DFT results

Sc3InN2 (scandium indium nitride) (space group P63/mmc), temperature: 900 by Boltzmann equation in the hybrid HSE06 (remark: without scattering by electrons; metallic, and in good metals electrons carry most of the heat; the lattice part leaves out scattering by electrons, so may be too high) → HSE06-BTE ⟨κ_l⟩ at 900 K 4.10 W/(m·K), min. principal κ_L (900 K, BTE, HSE06) 2.31 W/(m·K), lattice thermal conductivity anisotropy ratio κ_max/κ_min at 900 K (BTE, HSE06) 2.17